Simulation summary

[MACE-MPA-0 (machine-learned potential)] ZnPd3Ca2 [R-3m], Y_Ca, 1 of 8 replaced: substitution energy = -0.21 eV